{"compound": "orthorhombic W5Rh6Pt", "space_group": "Immm, no. 71", "method": "DFT-r2SCAN", "field gradient Vzz (Pt) [×10²¹ V/m²]": 2.91, "field gradient's asymmetry (Pt)": 0.93}
{"compound": "tetragonal MgIrPd2B", "space_group": "P4/mmm, no. 123", "system": "193Ir Mössbauer spectroscopy", "method": "DFT-r2SCAN", "quadrupole splitting (Ir) [mm/s]": -3.51, "field gradient Vzz (Ir) [×10²¹ V/m²]": -22.7, "field gradient's asymmetry (Ir)": 0.00}
{"compound": "Ruddlesden-Popper Ba2ZrO4", "system": "H in an interstitial position (H_i), under the most favorable growth conditions for the defect", "method": "r²SCAN with HSE06 band edges", "formation energy with Fermi level in mid gap [eV]": 0.50}
{"compound": "Pm-3m CsPbBr3(100) on Fdd2 Ba3P4(010)", "method": "r²SCAN+rVV10 with HSE06 band edges", "remark": "this method missed its lab check", "conduction offset (film less substrate) [eV]": -0.63}
{"compound": "monoclinic ordered AuIn0.5Ga0.5", "space_group": "C2/m, no. 12", "system": "197Au Mössbauer spectroscopy", "method": "DFT-r2SCAN", "quadrupole splitting (Au) [mm/s]": -0.14, "field gradient Vzz (Au) [×10²¹ V/m²]": -1.26, "field gradient's asymmetry (Au)": 0.72}
{"compound": "monoclinic calcium pyrovanadate", "space_group": "C2/m, no. 12", "system": "Cl replacing O (Cl_O), growth environment most conducive to this defect, lattice site 2c (0, 0, 0.5)", "method": "r²SCAN with HSE06 band edges", "remark": "further charges may be stable", "formation energy with Fermi level in mid gap [eV]": 0.57}
{"compound": "hexagonal NaBaP", "space_group": "P-62m, no. 189", "method": "r²SCAN + SOC", "undoped Seebeck coefficient (c, 600 K) [μV/K]": -110}
{"compound": "RbCr3O8", "space_group": "C2/m", "system": "at 300 K", "method": "r²SCAN+U", "four phonon percent of heat carrying phonons scattering": 11, "tunnelling percent of conductivity": 13}
{"compound": "P63/mmc Ho(10-10) on I4mm Pb2ZrTiO6(110) [perovskite (100)]", "method": "r²SCAN+rVV10 with HSE06 band edges", "remark": "this method failed a lab check: a barrier's change between two metals on one substrate; 4f levels left out", "electron barrier [eV]": 0.20}
{"compound": "Y2IrAu", "space_group": "P4/mmm", "system": "193Ir Mössbauer spectrum", "method": "DFT-r2SCAN", "quadrupole splitting (Ir) [mm/s]": 0.48, "field gradient Vzz (Ir) [×10²¹ V/m²]": 3.11, "field gradient's asymmetry (Ir)": 0.00}
{"compound": "cubic nickel cobalt sulfide", "space_group": "Fd-3m, no. 227", "system": "neutral Co monovacancy (V_Co), Co-rich chemical potentials", "method": "DFT-r2SCAN", "remark": "ends as Ni on Co's site beside a vacancy of Ni", "change of net moment [μB]": 0.0}
{"compound": "orthorhombic HfZr2IrCu2Al3", "space_group": "Amm2, no. 38", "method": "DFT-r2SCAN", "field gradient's asymmetry (Hf)": 0.36}
{"compound": "orthorhombic BiMg2O2(PO4)", "space_group": "Pnma, no. 62", "system": "vanadium replacing Mg, 4c site (0.41, 0.25, 0.8)", "method": "r²SCAN with HSE06 band edges", "transition level above valence band (+3/+2) [eV]": 1.49, "transition level below conduction band (+3/+2) [eV]": 3.60, "transition level above valence band (+2/+1) [eV]": 2.17, "transition level below conduction band (+2/+1) [eV]": 2.91, "transition level above valence band (+1/0) [eV]": 3.35, "transition level below conduction band (+1/0) [eV]": 1.73}
{"compound": "hexagonal AuVSe2", "space_group": "P6_3/mmc, no. 194", "method": "DFT-r2SCAN", "field gradient Vzz (Au) [×10²¹ V/m²]": -37.4, "field gradient's asymmetry (Au)": 0.03, "quadrupole coupling size (Au) [MHz]": 494, "highest NQR line (Au) [MHz]": 247}
{"compound": "orthorhombic TiRuIrPt", "space_group": "Pmmm, no. 47", "method": "DFT-r2SCAN", "field gradient Vzz (Pt) [×10²¹ V/m²]": -5.11, "field gradient's asymmetry (Pt)": 0.28}
{"compound": "monoclinic NaVO2F2", "space_group": "P2_1, no. 4", "method": "DFT-r2SCAN", "rms displacement at 298 K (O, a) [Å]": 0.134, "rms displacement at 298 K (O, b) [Å]": 0.118, "rms displacement at 298 K (O, c) [Å]": 0.115, "rms displacement at 298 K (F, a) [Å]": 0.094, "rms displacement at 298 K (F, b) [Å]": 0.113, "rms displacement at 298 K (F, c) [Å]": 0.132}
{"compound": "a-As–Sb–Se (10 at.% As, 9 at.% Sb and 81 at.% Se)", "method": "r²SCAN+D3", "remark": "a learned potential made the glass; the network and its density may be an artifact of the potential", "theoretical gap without tail states [eV]": 1.614}
{"compound": "tetragonal Cu2HgSiSe4", "space_group": "I-42m, no. 121", "system": "holes in the valence band", "method": "HSE06 + SOC", "highest power factor over relaxation time (with a coefficient of at least 100 microvolt per K, 300 K) [×10¹⁰ W/(m K² s)]": 8.5}
{"compound": "Ruddlesden–Popper Nd2Ti2O5S2", "system": "Nb replacing Ti (Nb_Ti)", "method": "r²SCAN with HSE06 band edges", "remark": "further charges may be stable; 4f levels left out", "transition level above valence band (+1/0) [eV]": 2.02, "transition level below conduction band (+1/0) [eV]": 0.00}
{"compound": "CaCuTeF", "space_group": "P4/nmm", "system": "electrons", "method": "HSE06 + SOC", "Seebeck coefficient at 900 K (doping 1e+18 per cm³) [μV/K]": -782, "Seebeck coefficient at 900 K (doping 1e+19 per cm³) [μV/K]": -584, "Seebeck coefficient at 900 K (doping 1e+20 per cm³) [μV/K]": -387, "Seebeck coefficient at 900 K (doping 1e+21 per cm³) [μV/K]": -202}
{"compound": "Mg6Se5S", "space_group": "C2/m", "system": "interstitial Se, in the growth that favours it most", "method": "r²SCAN with HSE06 band edges", "remark": "further charges may be stable", "formation energy with Fermi level in mid gap [eV]": 2.21}
{"compound": "tetragonal FePd12Pt3", "space_group": "P4/mmm, no. 123", "method": "r²SCAN + SOC", "magnetic anisotropy constant [MJ/m³]": -0.41, "magnetic anisotropy energy [meV per magnetic atom]": -0.61}
{"compound": "tetragonal Zr3Co2Rh", "space_group": "P4/mmm, no. 123", "method": "r²SCAN + SOC", "magnetic anisotropy constant [MJ/m³]": 0.0006, "magnetic anisotropy energy [meV per magnetic atom]": 0.0002}
{"compound": "tetragonal Zr3Rh2", "space_group": "P4/mmm, no. 123", "method": "DFT-r2SCAN", "electrons outside the atoms per formula unit": 0.06}